At the r²SCAN+U level, FeAgRbF6 (Pnma, No. 62) shows a magnetic moment per atom of 0.00 Bohr magnetons per atom.
According to DFT-r2SCAN, GaScO (R-3, No. 148) has a magnetic moment per atom of 0.00 Bohr magnetons per atom.
According to r²SCAN+rVV10, Mn2Te2Se (P-1, No. 2) has a magnetic moment per atom of 0.00 Bohr magnetons per atom.
At the DFT-r2SCAN level, IrScO4 (P2_1/c, No. 14) shows a magnetic moment per atom of 0.00 Bohr magnetons per atom.
According to DFT-r2SCAN, Cs2CuO3 (Cmcm) has a magnetic moment per atom of 0.00 Bohr magnetons per atom.
According to DFT-r2SCAN, GaAg3I4 (Cmcm, No. 63) has a magnetic moment per atom of 0.00 Bohr magnetons per atom.
According to DFT-r2SCAN, Fe5CuN4 (P-4m2, No. 115) has a magnetic moment per atom of 0.29 Bohr magnetons per atom.
According to DFT-r2SCAN, SnTiSi (P-1, No. 2) has a magnetic moment per atom of 0.00 Bohr magnetons per atom.
According to DFT-PBEsol, L21 Fe2CrGa (Fm-3m) has a magnetic moment per atom of 0.25 Bohr magnetons per atom. Experiment gives Fe2CrGa (Fm-3m) a saturation moment per atom of 0.65 μB (L2_1).
At the DFT-r2SCAN level, potassium aurate (Cmcm, No. 63) shows a magnetic moment per atom of 0.00 Bohr magnetons per atom.
According to r²SCAN+U, V2NbO6 (P2_1/c, No. 14) (remark: the magnetic order is undecided) has a magnetic moment per atom of 0.33 Bohr magnetons per atom.
According to DFT-r2SCAN, VGa2CuN4 (Pm, No. 6) (remark: the magnetic order is undecided) has a magnetic moment per atom of 0.01 Bohr magnetons per atom.